Simulation summary

## MgCdZn3Se5 (R3m)
SevenNet-0 (machine-learned potential) results
formation enthalpy: -0.79 eV per atom

## Cu2Rb2SSe (#38)
r²SCAN results
remark: without LO-TO splitting
highest Γ-point phonon frequency: 405 cm^-1

## AlCs2F5 (#123)
GGA-PBEsol results
K0: 29 GPa

## CsCdBiBr6 (P312)
SOGGA results
K0: 12 GPa